DFT results

r2SCAN gives interstitial Zr in ZrSi in Cmcm (remark: not checked against measurements; its lowest form is Zr on Si's site plus Si interstitial; a lower path may exist) a migration volume along c of -3.1 Å3, an attempt frequency ν* along the c axis (Vineyard) of 17 THz and a magnitude of the imaginary frequency at the saddle point along c of 3.1 THz.

r2SCAN gives lithium-on-aluminum-site plus aluminum monovacancy pair in LiAl in Fd-3m (remark: not checked against measurements; its lowest form is Li vacancy plus 2 × Li on Al's site) a migration volume of 1.6 Å3, a Vineyard attempt frequency of 32 THz and a magnitude of the imaginary frequency at the saddle point of 3.7 THz.